DFT results

(0001) face of wurtzite-structure ZnO after hydroxylation, carrying 5.6 OH bridges per nm², surface Zn atom (bonded to 4 O; 1.3 Å below the adsorbate-free surface's top heavy atom; one of 4 alike) beside intact adsorbed SiF4, θ = 0.92 nm⁻² by PBEsol ΔSCF on r²SCAN+rVV10 geometries (remark: its lab check passed, but had no case like this; the slab has an unscreened polarization field; the slab's own field lowers the top's lines by roughly 0.2 eV against the substrate's; its calibration, in a metal, may not carry over; a bond of the surface opens) → BE(Zn 2p3/2) relative to E_vac of the surface prior to adsorption (single-line experimental calibration) 1024.42 eV